Calculated properties

Q: What does r2SCAN+rVV10 give for initially bare Au(100), after adsorbing 5.9 H per nm² (1.34 nm² cell) (remark: from a provisional projection)?
A: The initial-state average ICOHP of the back bonds to Au left unbroken, for surface Au that gains 1 added H neighbors is -0.71 eV and the back-bond strength as mean ICOHP after modification, intact Au–Au bonds of surface Au bonded to 1 added H is -0.65 eV.